Relaxed structures from a DFT study of interstitial O near the interface of amorphous Al2O3 on amorphous InGaZnO4

They can include metastable forms and reference structures, such as a clean host or a free molecule. Learned potentials proposed many of the starting structures, and made any amorphous part.

A periodic cell (Al52Ga20In20O159Zn20), relaxed in HSE06:
271
Lattice="11 0 0 0 11 0 0 0 25.6374" pbc="T T T"
O 7.602 9.466 0.237
O 0.27 9.9 0.23
Ga 8.296 3.739 0.287
In 2.597 3.948 0.492
Zn 6.864 0.217 0.579
O 5.708 7.182 0.61
Zn 3.608 0.525 0.668
O 8.998 5.324 1.003
Ga 5.699 5.305 1.074
In 10.973 6.118 1.125
In 3.595 7.524 1.069
O 1.403 7.694 1.088
In 9.424 9.061 1.095
O 5.91 3.225 1.18
O 3.848 5.404 1.277
O 3.09 2.204 1.601
O 9.068 2.674 1.592
Zn 10.979 2.865 1.613
O 3.373 9.76 1.55
O 0.416 0.943 1.704
Zn 1.502 9.624 1.801
O 5.662 0.316 2.137
O 0.929 4.449 2.178
O 9.716 7.483 2.523
Ga 5.904 2.065 2.56
O 8.89 10.452 2.644
O 6.42 5.581 2.853
Zn 8.465 5.747 2.86
Ga 10.461 0.264 3.1
O 4.399 7.733 3.077
Ga 2.967 1.982 3.395
In 4.434 9.899 3.385
Zn 8.881 2.818 3.524
O 0.502 9.69 3.493
O 1.202 6.723 3.663
O 7.22 1.905 3.839
O 4.699 2.635 3.873
Ga 1.442 4.874 3.931
Ga 10.844 7.925 3.932
Zn 5.112 4.647 4.022
O 3.01 0.304 4.086
O 9.25 4.562 4.179
O 1.8 2.99 4.34
Zn 3.009 7.112 4.294
In 6.115 7.349 4.306
O 6.223 9.414 4.306
O 10.16 1.487 4.395
In 7.648 10.898 4.421
O 3.313 5.167 4.521
Zn 1.724 10.125 4.997
O 7.931 6.89 5.139
O 3.096 8.806 5.19
Ga 5.738 2.324 5.525
Zn 0.261 2.652 5.502
O 6.248 4.111 5.564
O 10.702 8.057 5.723
O 0.951 4.894 5.811
O 8.879 10.126 5.912
O 6.546 0.794 6.049
In 8.347 4.939 5.986
O 5.125 6.795 6.124
In 2.805 3.976 6.285
O 4.112 2.259 6.551
Zn 0.344 6.471 6.666
In 8.725 8.167 6.666
O 9.913 3.366 6.806
O 1 10.652 6.758
O 9.1 2.186 6.987
In 3.99 8.251 6.983
Zn 2.77 0.842 7.085
O 1.45 2.45 7.145
In 9.908 0.198 7.32
Zn 5.654 5.346 7.387
O 9.489 6.281 7.416
O 4.21 10.336 7.415
O 1.86 7.548 7.61
Ga 0.964 9.138 7.835
In 6.371 10.785 7.819
O 7.427 4.476 7.852
O 7.01 8.762 7.852
O 3.958 4.461 7.956
Ga 4.306 2.698 8.513
O 10.22 8.995 8.459
O 8.287 0.3 8.678
O 5.958 1.867 8.681
In 7.9 2.596 8.691
In 0.248 3.153 8.713
Zn 8.587 5.553 9.014
O 3.251 1.169 9.087
O 4.2 8.274 9.11
O 10.797 1.076 9.239
O 5.878 6.067 9.327
Ga 3.839 10.164 9.29
O 1.95 9.726 9.361
O 9.455 3.807 9.633
Zn 2.257 7.521 9.59
In 6.292 8.092 9.675
Zn 1.529 0.549 9.915
O 1.612 3.945 10.011
O 5.579 10.412 9.995
Ga 9.986 8.006 10.064
O 8.333 7.11 10.215
O 4.445 3.395 10.374
Ga 4.666 5.252 10.402
O 0.451 6.973 10.403
In 9.287 0.28 10.568
Zn 5.907 1.394 10.608
O 7.851 1.835 10.772
O 3.164 6.363 10.821
Ga 2.779 3.01 11.171
O 9.744 9.402 11.304
O 2.009 1.401 11.555
In 1.19 5.378 11.635
In 9.155 3.129 11.712
O 3.398 9.314 11.839
Zn 7.487 6.392 11.981
Ga 4.207 7.479 12.013
O 5.913 8.407 12.004
O 5.384 5.891 12.064
O 5.137 1.222 12.332
O 10.954 3.727 12.302
Zn 5.052 10.299 12.283
O 10.066 1.059 12.461
O 8.075 4.672 12.479
O 2.782 4.187 12.554
Ga 0.873 1.235 12.962
Ga 9.798 8.926 13.101
O 8.295 7.795 13.257
Ga 2.286 9.114 13.314
O 0.534 8.287 13.437
Zn 4.313 4.837 13.457
O 3.224 7.35 13.534
Ga 5.935 2.017 13.732
O 0.581 5.638 13.664
O 7.797 2.205 13.806
Ga 6.678 8.458 13.822
O 1.501 10.756 13.862
O 5.861 3.821 14.048
Al 0.054 4.019 14.104
Al 7.715 4.096 14.104
O 6.263 10.212 14.082
O 0.82 2.413 14.326
O 9.51 10.01 14.559
Al 0.633 7.004 14.675
In 9.274 1.108 14.818
O 9.409 3.848 14.859
O 7.431 5.606 15.074
O 3.071 9.243 15.103
O 5.709 7.62 15.245
Al 3.613 7.517 15.339
O 5.326 1.459 15.421
O 4.103 5.7 15.351
O 10.175 7.275 15.611
Al 1.904 10.454 15.618
Al 6.178 10.934 15.695
O 3.048 3.392 15.796
O 1.953 6.78 15.773
Al 5.796 5.718 15.854
O 0.666 4.257 16.01
Al 9.802 9.019 16.037
Al 1.369 2.512 16.063
Al 2.438 5.046 16.077
Al 8.615 6.521 16.07
O 7.823 0.316 16.241
O 2.212 1 16.298
O 8.157 8.289 16.336
Al 4.576 2.777 16.422
O 0.437 9.693 16.366
O 10.481 1.889 16.47
Al 9.777 3.586 16.676
O 5.715 4.128 16.801
O 5.507 9.757 16.803
Al 6.492 8.235 16.948
O 8.046 2.831 17.241
O 8.916 5.166 17.199
O 3.939 7.672 17.29
O 6.651 6.412 17.376
Al 7.261 4.351 17.631
O 2.707 10.178 17.7
Al 7.879 1.174 17.789
O 2.496 5.206 17.847
Al 4.161 9.319 17.849
O 4.258 1.955 17.933
O 1.509 2.594 18.038
Al 2.607 1.061 18.14
Al 0.966 9.6 18.079
Al 2.706 6.877 18.323
O 10.306 3.533 18.489
O 1.356 7.959 18.544
O 6.459 0.553 18.634
O 10.18 9.115 18.567
Al 10.869 1.81 18.655
Al 1.142 4.311 18.658
O 6.729 8.511 18.717
O 0.848 0.226 18.824
O 9.306 0.842 18.764
O 0.112 5.76 18.89
Al 9.448 5.07 19.215
Al 7.199 6.803 19.16
O 7.463 4.766 19.334
O 8.937 6.854 19.322
Al 10.689 7.455 19.275
Al 5.093 1.527 19.468
O 4.535 9.357 19.624
Al 9.475 10.325 19.655
Al 6.362 9.984 19.793
O 3.312 0.895 19.881
O 3.449 6.747 19.928
O 1.88 4.248 20.341
O 5.939 6.402 20.348
O 0.45 1.937 20.441
O 5.981 2.819 20.43
O 7.982 10.186 20.49
Al 0.968 0.216 20.716
Al 4.835 7.776 20.734
Al 6.144 4.636 20.792
O 2.044 9.761 20.829
O 5.553 0.373 20.865
O 9.77 4.72 20.936
Al 3.731 10.473 20.931
O 0.102 7.486 20.997
Al 2.947 5.488 21.05
O 10.432 10.402 21.085
O 6.191 8.803 21.436
Al 1.307 3.007 21.481
O 4.369 4.58 21.622
Al 6.599 1.681 21.797
Al 0.055 5.791 21.808
Al 1.655 8.182 21.767
O 3.607 8.26 21.992
O 1.822 6.294 22.14
Al 7.592 9.624 22.117
O 8.266 2.352 22.223
O 7.189 4.869 22.29
Al 8.871 4.208 22.384
O 1.007 0.484 22.522
O 2.696 2.467 22.506
O 0.444 3.993 22.626
O 3.852 10.932 22.726
Al 4.147 3.384 22.912
Al 10.605 10.252 22.868
O 6.988 0.114 22.969
O 9.054 9.079 22.969
O 5.62 2.433 23.094
O 9.784 5.951 23.076
Al 2.472 0.859 23.307
O 0.762 8.867 23.264
O 5.038 6.461 23.55
Al 4.155 7.924 23.62
Al 6.58 5.769 23.701
Al 5.347 10.836 23.676
Al 8.713 1.73 23.841
Al 9.284 7.471 23.758
O 9.996 0.527 24.157
O 9.319 3.54 24.171
O 7.585 7.172 24.175
O 5.384 9.139 24.224
Al 0.105 3.913 24.318
O 4.077 3.494 24.675
O 2.84 8.054 24.745
O 2.162 0.519 24.962
Al 5.731 2.668 24.998
Al 1.049 8.394 24.999
O 5.188 0.836 25.131
O 7.507 1.954 25.139
O 6.685 4.607 25.076
O 1.017 5.108 25.205
O 10.271 7.668 25.218
Al 6.575 8.229 25.184
O 0.568 2.549 25.317
Al 0.455 0.727 25.49

A periodic cell (Al52Ga20In20O159Zn20), relaxed in HSE06:
271
Lattice="11 0 0 0 11 0 0 0 25.6374" pbc="T T T"
O 7.589 9.46 0.217
O 0.269 9.906 0.23
Ga 8.282 3.711 0.32
In 2.578 3.937 0.497
Zn 6.902 0.222 0.61
O 5.681 7.205 0.612
Zn 3.545 0.52 0.653
Ga 5.698 5.323 1.035
O 9.008 5.29 1.031
In 9.42 9.058 1.041
In 10.968 6.12 1.134
In 3.578 7.511 1.074
O 1.395 7.701 1.102
O 5.88 3.2 1.161
O 3.848 5.381 1.294
O 3.091 2.188 1.623
Zn 10.932 2.886 1.642
O 3.337 9.795 1.585
O 0.382 0.96 1.732
O 9.021 2.665 1.678
Zn 1.459 9.624 1.822
O 0.918 4.458 2.172
O 5.818 0.25 2.282
Ga 5.778 2.064 2.538
O 9.666 7.504 2.498
O 8.848 10.527 2.505
O 6.406 5.596 2.804
Zn 8.441 5.746 2.873
Ga 10.405 0.286 3.116
O 4.314 7.689 3.089
Ga 2.867 2.014 3.424
O 0.425 9.704 3.487
In 4.257 9.863 3.472
Zn 8.809 2.796 3.614
O 1.089 6.704 3.687
O 4.611 2.7 3.844
O 7.082 1.964 3.865
Zn 4.981 4.713 3.877
Ga 10.752 7.944 3.938
Ga 1.357 4.861 3.963
O 2.921 0.353 4.149
In 7.438 10.82 4.091
O 9.251 4.542 4.234
O 1.649 2.992 4.326
Zn 2.893 7.12 4.298
In 6.037 7.339 4.33
O 6.011 9.413 4.434
O 10.117 1.441 4.51
O 3.221 5.179 4.542
Zn 1.596 10.178 5.049
O 7.91 6.982 5.059
O 2.986 8.848 5.136
Ga 5.825 2.52 5.443
O 6.178 4.338 5.438
O 8.718 10.094 5.593
Zn 0.229 2.867 5.696
O 10.657 8.094 5.722
O 0.893 4.885 5.879
In 8.246 5.068 5.937
O 6.564 0.803 6.056
O 5.04 6.856 6.138
O 7.624 1.803 6.319
In 2.857 4.047 6.349
O 4.281 2.358 6.543
In 9.711 0.562 6.612
Zn 0.315 6.525 6.71
In 8.733 8.251 6.675
O 0.803 10.736 6.723
In 3.891 8.326 6.956
Zn 2.878 0.938 7.066
O 9.919 2.609 7.147
O 1.639 2.512 7.176
O 4.239 10.404 7.335
Zn 5.645 5.424 7.389
O 9.432 6.271 7.356
O 1.787 7.684 7.592
O 7.428 4.46 7.763
O 7.067 8.79 7.88
Ga 0.828 9.287 7.878
In 6.473 10.796 7.921
O 4.01 4.495 8.015
O 8.513 0.372 8.412
In 8.087 2.565 8.464
Ga 4.434 2.719 8.54
O 10.149 8.883 8.498
O 6.081 1.874 8.706
In 0.298 3.024 8.789
Zn 8.567 5.521 8.995
O 3.361 1.172 9.104
O 4.219 8.333 9.059
Ga 3.893 10.218 9.225
O 5.912 6.094 9.298
O 1.977 9.762 9.325
O 10.985 1.13 9.587
O 9.45 3.825 9.617
Zn 2.243 7.599 9.575
In 6.301 8.105 9.694
O 5.665 10.403 9.935
O 1.67 3.921 10.024
Zn 1.691 0.521 10.09
Ga 9.979 7.93 10.088
O 8.327 7.057 10.228
In 9.39 0.183 10.407
O 4.517 3.42 10.384
Ga 4.681 5.283 10.368
O 0.48 6.951 10.416
Zn 6.052 1.399 10.622
O 7.988 1.694 10.683
O 3.2 6.42 10.768
Ga 2.856 3.026 11.193
O 9.746 9.364 11.296
In 1.203 5.355 11.617
O 2.183 1.409 11.695
In 9.188 3.047 11.667
O 3.388 9.347 11.848
O 5.416 5.922 12.034
Zn 7.513 6.325 11.976
Ga 4.209 7.506 11.993
O 5.899 8.452 11.98
O 5.204 1.232 12.302
O 10.966 3.705 12.286
Zn 5.028 10.325 12.339
O 2.83 4.252 12.532
O 8.096 4.598 12.45
O 10.094 1.04 12.6
Ga 0.912 1.254 12.995
Ga 9.799 8.911 13.095
O 8.291 7.767 13.234
Ga 2.286 9.117 13.33
Zn 4.35 4.885 13.445
O 0.542 8.275 13.434
O 3.251 7.357 13.528
Ga 5.937 2.032 13.737
O 0.601 5.62 13.657
O 7.788 2.196 13.816
Ga 6.679 8.443 13.793
O 1.502 10.749 13.894
O 5.87 3.837 14.049
Al 0.065 4.008 14.083
Al 7.743 4.07 14.09
O 6.25 10.193 14.079
O 0.914 2.465 14.331
O 9.496 9.958 14.565
Al 0.648 6.987 14.665
In 9.302 1.073 14.754
O 9.433 3.84 14.851
O 7.454 5.585 15.068
O 3.083 9.234 15.117
O 5.73 7.608 15.237
Al 3.63 7.51 15.338
O 5.322 1.449 15.415
O 4.117 5.698 15.357
O 10.191 7.25 15.605
Al 1.913 10.444 15.637
Al 6.187 10.926 15.685
O 3.062 3.392 15.824
Al 5.815 5.693 15.842
O 1.967 6.774 15.767
Al 9.814 8.99 16.032
Al 1.387 2.512 16.073
O 0.671 4.258 16.057
Al 2.448 5.043 16.087
Al 8.634 6.498 16.065
O 7.832 0.307 16.221
O 2.224 0.993 16.313
Al 4.586 2.765 16.428
O 8.179 8.259 16.358
O 0.442 9.675 16.378
O 10.501 1.874 16.45
Al 9.799 3.571 16.664
O 5.729 4.11 16.8
O 5.523 9.749 16.804
Al 6.504 8.219 16.94
O 8.063 2.817 17.241
O 8.926 5.151 17.206
O 3.951 7.666 17.296
O 6.651 6.395 17.376
Al 7.274 4.333 17.627
O 2.714 10.166 17.711
Al 7.895 1.157 17.768
Al 4.174 9.313 17.846
O 4.272 1.94 17.94
O 2.509 5.205 17.858
Al 2.617 1.052 18.147
O 1.52 2.581 18.055
Al 0.97 9.585 18.089
Al 2.719 6.874 18.328
O 10.313 3.518 18.491
O 6.477 0.544 18.642
Al 10.877 1.796 18.648
Al 1.143 4.305 18.643
O 1.364 7.948 18.561
O 10.189 9.1 18.587
O 6.731 8.498 18.718
O 0.855 0.212 18.833
O 9.315 0.824 18.757
O 0.114 5.75 18.9
Al 9.452 5.054 19.21
Al 7.2 6.789 19.153
O 7.46 4.747 19.336
O 8.937 6.837 19.332
Al 10.689 7.443 19.282
Al 5.106 1.514 19.471
O 4.542 9.351 19.629
Al 9.476 10.315 19.658
Al 6.371 9.974 19.787
O 3.322 0.889 19.891
O 3.457 6.74 19.937
O 1.873 4.245 20.345
O 0.444 1.925 20.446
O 5.978 2.808 20.45
O 5.946 6.392 20.354
O 7.985 10.18 20.499
Al 0.965 0.207 20.717
Al 4.841 7.769 20.733
Al 6.15 4.627 20.787
O 2.05 9.758 20.846
O 5.559 0.359 20.874
O 9.768 4.707 20.938
Al 3.739 10.469 20.937
O 0.1 7.477 21.008
Al 2.947 5.479 21.051
O 10.43 10.39 21.091
O 6.194 8.791 21.447
Al 1.296 3.003 21.477
O 4.371 4.574 21.635
Al 6.595 1.668 21.805
Al 0.055 5.779 21.803
Al 1.656 8.173 21.767
O 3.609 8.249 21.998
O 1.822 6.283 22.146
Al 7.588 9.621 22.123
O 8.259 2.345 22.234
O 7.187 4.854 22.298
Al 8.872 4.198 22.387
O 0.994 0.478 22.528
O 2.686 2.462 22.504
O 0.431 3.976 22.636
O 3.852 10.935 22.744
Al 4.14 3.37 22.913
Al 10.604 10.245 22.87
O 6.989 0.11 22.989
O 9.053 9.075 22.98
O 5.605 2.396 23.117
O 9.784 5.936 23.081
Al 2.46 0.858 23.3
O 0.764 8.863 23.268
O 5.038 6.457 23.584
Al 4.151 7.92 23.623
Al 6.582 5.761 23.701
Al 9.284 7.461 23.748
Al 5.345 10.841 23.698
Al 8.705 1.726 23.848
O 9.989 0.527 24.174
O 9.305 3.533 24.192
O 7.587 7.162 24.183
O 5.372 9.14 24.221
Al 0.09 3.924 24.328
O 4.061 3.475 24.68
O 2.84 8.057 24.76
O 2.131 0.542 24.958
Al 5.711 2.644 25.009
Al 1.05 8.395 24.998
O 6.684 4.613 25.092
O 5.188 0.809 25.193
O 7.507 1.949 25.159
O 1.016 5.117 25.206
O 10.276 7.659 25.21
Al 6.56 8.226 25.17
O 0.54 2.567 25.352
Al 0.427 0.742 25.502

A periodic cell (Al52Ga20In20O159Zn20, charge -1, net moment 1 μB), relaxed in HSE06:
271
Lattice="11 0 0 0 11 0 0 0 25.6374" pbc="T T T"
O 7.569 9.46 0.193
O 0.265 9.9 0.198
Ga 8.288 3.735 0.31
In 2.56 3.921 0.484
Zn 6.919 0.231 0.643
O 5.663 7.185 0.605
Zn 3.557 0.527 0.675
Ga 5.668 5.297 1.03
O 8.965 5.323 1.045
In 9.401 9.067 1.02
O 5.834 3.216 1.144
In 3.547 7.494 1.068
O 1.368 7.701 1.108
In 10.942 6.117 1.155
O 3.819 5.372 1.255
O 3.074 2.192 1.639
O 9.064 2.688 1.634
Zn 10.971 2.877 1.638
O 3.318 9.798 1.586
O 0.375 0.945 1.701
Zn 1.44 9.641 1.812
O 0.917 4.467 2.176
O 5.777 0.286 2.271
O 8.791 10.57 2.42
Ga 5.751 2.101 2.545
O 9.64 7.529 2.487
O 6.362 5.563 2.8
Zn 8.414 5.786 2.903
Ga 10.35 0.285 3.063
O 4.211 7.649 3.071
Ga 2.868 2.021 3.447
O 0.386 9.717 3.469
In 4.209 9.843 3.487
Zn 8.833 2.84 3.571
O 1.023 6.688 3.706
O 7.12 2.026 3.776
O 4.599 2.683 3.88
Zn 4.957 4.651 3.913
Ga 10.719 7.968 3.926
Ga 1.334 4.85 3.986
In 7.319 10.856 4.029
O 2.883 0.35 4.155
O 9.283 4.571 4.229
O 6.024 9.289 4.222
O 1.608 2.988 4.309
Zn 2.825 7.111 4.295
In 5.961 7.255 4.265
O 10.124 1.466 4.44
O 3.199 5.176 4.561
O 7.862 6.917 4.979
O 2.913 8.849 5.119
Zn 1.542 10.218 5.068
Ga 5.952 2.47 5.513
O 6.155 4.356 5.452
O 8.659 10.091 5.451
O 6.153 0.585 5.747
Zn 0.308 2.88 5.746
O 10.585 8.111 5.71
O 0.928 4.916 5.933
In 8.225 5.027 5.923
O 4.989 6.886 6.127
O 7.698 2.088 6.287
In 9.609 0.638 6.403
In 2.905 4.124 6.428
In 8.618 8.245 6.515
O 4.338 2.469 6.629
Zn 0.267 6.559 6.709
O 0.659 10.75 6.694
In 3.805 8.336 6.94
Zn 2.975 1.028 7.062
O 1.712 2.532 7.206
O 10.012 2.618 7.154
O 9.388 6.34 7.347
O 4.117 10.424 7.302
Zn 5.66 5.477 7.371
O 1.694 7.76 7.615
In 6.426 10.861 7.664
O 7.42 4.519 7.777
O 7.051 8.833 7.776
Ga 0.782 9.388 7.922
O 4.041 4.585 8.11
O 8.47 0.391 8.183
In 8.099 2.585 8.39
Ga 4.497 2.765 8.599
O 6.124 1.869 8.716
O 10.14 9.084 8.723
In 0.315 2.995 8.822
Zn 8.583 5.534 8.998
O 4.18 8.365 9.027
O 3.41 1.2 9.178
Ga 3.899 10.263 9.192
O 5.934 6.184 9.279
O 1.973 9.818 9.349
O 9.415 3.779 9.604
Zn 2.24 7.674 9.588
In 6.302 8.19 9.627
O 0.003 1.158 9.736
O 5.729 10.367 9.776
O 1.718 3.912 10.008
In 9.418 10.915 9.985
Zn 1.727 0.539 10.196
O 8.345 7.059 10.243
Ga 9.995 7.917 10.19
Ga 4.681 5.337 10.3
O 4.566 3.474 10.407
O 0.506 6.952 10.428
Zn 6.199 1.206 10.585
O 8.125 1.43 10.652
O 3.212 6.468 10.759
Ga 2.912 3.037 11.191
O 9.764 9.376 11.362
In 9.216 2.855 11.645
In 1.255 5.364 11.594
O 2.234 1.449 11.783
Zn 7.532 6.247 11.95
O 3.376 9.379 11.881
O 5.445 5.953 12.001
Ga 4.234 7.533 11.989
O 5.89 8.511 11.98
O 10.953 3.742 12.165
O 5.285 1.216 12.262
O 8.146 4.503 12.412
Zn 4.994 10.34 12.445
O 2.86 4.284 12.514
O 10.171 1.184 12.872
Ga 0.994 1.316 13.124
Ga 9.794 8.909 13.138
O 8.298 7.729 13.233
Zn 4.384 4.919 13.414
Ga 2.286 9.12 13.364
O 3.283 7.358 13.53
O 0.557 8.269 13.467
Ga 5.951 2.045 13.72
O 0.629 5.593 13.682
Ga 6.692 8.431 13.77
O 7.79 2.195 13.879
Al 0.008 3.993 13.911
O 5.883 3.852 14.022
O 1.54 10.769 13.957
Al 7.78 4.051 14.074
O 6.26 10.18 14.099
O 1.04 2.65 14.368
O 9.492 9.918 14.62
Al 0.668 6.965 14.685
In 9.312 1.049 14.814
O 9.499 3.882 14.858
O 7.48 5.564 15.058
O 3.109 9.226 15.134
O 5.752 7.601 15.232
Al 3.664 7.503 15.34
O 5.322 1.443 15.397
O 4.146 5.694 15.363
O 10.218 7.223 15.633
Al 1.953 10.438 15.693
Al 6.199 10.927 15.691
Al 5.844 5.668 15.834
O 1.997 6.762 15.776
O 3.085 3.404 15.885
Al 1.404 2.542 16.131
Al 2.505 5.055 16.141
Al 8.654 6.473 16.066
Al 9.837 8.96 16.082
O 7.838 0.289 16.249
O 2.24 1.009 16.331
O 10.539 1.882 16.434
Al 4.604 2.746 16.441
O 0.718 4.271 16.417
O 8.199 8.223 16.384
O 0.469 9.66 16.4
Al 9.853 3.577 16.685
O 5.757 4.082 16.789
O 5.541 9.747 16.808
Al 6.513 8.203 16.936
O 8.084 2.792 17.237
O 8.927 5.13 17.215
O 3.977 7.674 17.305
O 6.649 6.377 17.373
Al 7.294 4.301 17.628
O 2.728 10.163 17.705
Al 7.911 1.144 17.789
O 4.298 1.914 17.95
O 2.607 5.228 17.906
Al 4.199 9.319 17.855
O 1.537 2.538 18.125
Al 0.984 9.574 18.11
Al 2.634 1.046 18.171
Al 2.758 6.894 18.355
O 10.288 3.483 18.534
Al 1.124 4.326 18.491
O 1.381 7.942 18.579
O 10.187 9.077 18.571
O 6.494 0.528 18.658
Al 10.895 1.791 18.713
O 6.736 8.484 18.718
O 9.335 0.804 18.766
O 0.095 5.75 18.848
O 0.86 0.186 18.868
Al 7.2 6.771 19.147
Al 9.457 5.035 19.218
O 7.457 4.726 19.336
O 8.933 6.82 19.348
Al 10.688 7.421 19.275
Al 5.119 1.489 19.486
O 4.555 9.344 19.637
Al 9.489 10.292 19.662
Al 6.384 9.956 19.795
O 3.345 0.862 19.902
O 3.469 6.763 19.97
O 1.831 4.272 20.306
O 5.95 6.379 20.354
O 0.435 1.892 20.497
O 5.985 2.79 20.453
O 7.998 10.162 20.506
Al 0.968 0.18 20.748
Al 6.147 4.612 20.78
Al 4.855 7.758 20.755
O 2.054 9.738 20.847
O 5.578 0.34 20.888
O 9.773 4.697 20.945
Al 2.936 5.463 21.025
O 0.11 7.45 20.997
Al 3.746 10.438 20.958
O 10.435 10.356 21.102
Al 1.299 3.03 21.444
O 6.21 8.775 21.454
O 4.36 4.554 21.609
Al 6.598 1.656 21.813
Al 0.069 5.763 21.806
Al 1.661 8.155 21.767
O 3.622 8.281 22.006
O 1.842 6.281 22.149
Al 7.594 9.616 22.133
O 8.258 2.34 22.24
O 7.181 4.847 22.292
Al 8.866 4.198 22.387
O 2.676 2.451 22.476
O 1.003 0.424 22.557
O 0.456 3.99 22.633
O 3.86 10.94 22.751
Al 4.131 3.357 22.895
Al 10.604 10.22 22.885
O 6.992 0.101 23.002
O 9.052 9.065 22.991
O 5.602 2.394 23.111
O 9.783 5.929 23.077
Al 2.465 0.859 23.306
O 0.753 8.823 23.265
O 5.027 6.449 23.552
Al 4.14 7.912 23.629
Al 6.569 5.755 23.692
Al 5.346 10.833 23.716
Al 9.274 7.447 23.752
Al 8.701 1.726 23.856
O 9.985 0.528 24.172
O 9.311 3.536 24.184
O 7.572 7.155 24.175
O 5.357 9.129 24.227
Al 0.093 3.929 24.321
O 4.042 3.463 24.659
O 2.823 8.036 24.758
O 2.148 0.548 24.966
Al 5.703 2.643 25.002
Al 1.033 8.373 25.001
O 6.677 4.605 25.075
O 5.19 0.811 25.196
O 7.502 1.958 25.163
O 0.99 5.128 25.213
O 10.257 7.649 25.213
Al 6.545 8.214 25.174
O 0.567 2.57 25.33
Al 0.435 0.739 25.484
